Simulation summary

compound, method, remark, activation energy (E_a) relative to the adsorbed reactant state [eV]
Ru(PF2)(PF3)(a) → Ru(PF2)(a) + PF3(a) on the ruthenium (0001) surface, r2SCAN+rVV10//rev-vdW-DF2, the same calculation in rev-vdW-DF2 missed its lab check, 0.44